Calculated properties

A S dopant on an O site (SO) in ordered Hf0.5Zr0.5O2 in Pc, no. 7 (polar orthorhombic phase, Hf and Zr in alternate (001) planes, charge 0, on the O site with 2 Hf at 2.04 to 2.14 Å and 1 Zr at 2.17 Å, atom: O with 2 Hf at 2.07 to 2.14 Å and 2 Zr at 2.20 to 2.29 Å, 4.2 Å from the defect) was studied in r²SCAN, where its O Bader charge q (ground state) equals -1.33 e and its Δq_Bader(O) relative to the pristine bulk equals 0.01 e.
the dissociation of adsorbed RuO2 into adsorbed RuO and O on I-precovered Ru(0001) (5.9 I atoms per nm²) (in-plane cell area 1.02 nm²) was studied in rev-vdW-DF2 (remark: this method missed its lab check on clean surfaces' barriers; the barrier may be too high, as the path starts above the reactants' lowest state; any barrier to entering the layer is left out), where its apparent activation energy relative to the gas-phase reactant equals -3.64 eV.
Within r²SCAN+rVV10, the etch step (*Si)3SiCl + HF(g) → (*Si)3SiF + HCl(g) (HF replacing Cl) on Si(111) with a monolayer of Cl (one on each outermost Si atom) (simulation cell of 1.15 nm²) is found to have a Si–F distance of the newly created bond at the product geometry of 1.61 Å.
Within HSE, V_O near the a-HfO2/a-In3GaZn2O8 interface (1.2 Å into the amorphous In3GaZn2O8 from interface 1, total charge +2, reaction: H in the O vacancy + H on a nearby anion → the vacancy + H2) (remark: one path at one site in one model; the H2 is bound to the site; not checked against measurements) is found to have a forward activation energy of 2.57 eV.
The reaction HCl(g) → HCl(surface, split or whole) on AlN(10-10), with one OH on each top Al and one H on each top N, after adsorbing 8.6 HCl per nm² (surface area of 0.93 nm² per cell) was studied in HSE06//r²SCAN+rVV10 (remark: not checked against measurements; a rebuilt layer, which a real surface needn't reach; the starting surface has a lower form), where its average ΔE of reaction over the coverage range from zero to the present coverage equals -0.92 eV and its average reaction energy from 6.5 per nm² to this coverage equals -0.45 eV.
Within optB88-vdW//r²SCAN+rVV10, the reaction [C2H3O2]* + Ru(EtCp)(NC4H4) → EtCp* + [C2H3O2]Ru(NC4H4) (Ru(EtCp)(NC4H4) = (ethylcyclopentadienyl)(pyrrolyl)ruthenium) at a full inhibitor layer of acetic acid (bound by AcOH + OH* → C2H3O2* + H2O; 0.7 per nm²) on methylated amorphous SiO2 with 2.8 Si-CH3/nm² and 1.4 OH/nm² (model of SiOCH) (A = 1.45 nm² per cell) (remark: not checked against measurements; one patch of a glass that a learned potential made; the slab may have a lower form) is found to have an overall reaction energy, separated reactants to separated products of 2.55 eV.
the acetylacetonate species Rh(C2H4)(acac) adsorbed on the (211) face of rhodium (acac: acetylacetonate) was studied in rev-vdW-DF2, where its sum of net atomic Bader charges over the adsorbate equals -0.37 e, its work function change upon adsorption at one adsorbate per 1.78 nm² equals -0.52 eV and its ω_max of the adsorbate (harmonic) equals 3100 1/cm.
The band of the antisymmetric Mo-O stretch of O bonded to three Mo (the higher in wavenumber of 2 such; 8 modes per cell) on Mo(110), with half a layer of O in threefold hollows (2×1) (in-plane cell area of 1.1 nm²) was studied in GGA-PBEsol (remark: not checked against measurements), where its IR intensity per cell with the field normal to the surface equals 0.7 km/mol.
Within DD-r²SCAN + one-dimensional multiphonon theory with HSE06 coupling, a Ca dopant on a Hf site (CaHf) in m-HfO2 (total magnetic moment 0 μB for q = 0 and 1 μB for q = -1, metastable configuration at q = -1) (remark: one charge is never the lowest (negative U); one vibration describes it poorly; the host also self-traps holes; from an extrapolated curve; other routes probably dominate; such values missed their lab check badly, and real capture can be far faster) is found to have a direct multiphonon hole capture cross-section at 300 K, charge state -1 of 3.3e-23 cm².
Within scalar-relativistic Hartree-Fock, a single gas-phase pair of neutral V and Nb atoms (head-on approach along the lowest potential curve found, at the stated c.m. energy) (remark: not checked against measurements) is found to have a minimum interatomic separation R_min in a collision at 10 eV of 1.537 Å, a minimum interatomic separation R_min in a collision at 30 eV of 1.275 Å, a minimum interatomic separation R_min in a collision at 100 eV of 1.016 Å, a minimum interatomic separation R_min in a collision at 300 eV of 0.803 Å, a minimum interatomic separation R_min in a collision at 1000 eV of 0.582 Å and a minimum interatomic separation R_min in a collision at 3000 eV of 0.4008 Å.
dissociative electron attachment to gas-phase ScCl3(PH3) yielding Cl⁻ and ScCl2(PH3) was studied in PBE0-D3(BJ)//ωB97X-D3(BJ) (remark: not checked against measurements), where its Eth (thermochemical, 0 K) equals 1.65 eV.
gaseous GaO2 (name: gallium dioxide) was studied in B2GP-PLYP-D3(BJ)//ωB97X-D3(BJ) (remark: not checked against measurements), where its ionisation energy (vertical) equals 10.70 eV, its vertical EA equals 3.98 eV and its VDE of the anion equals 4.24 eV.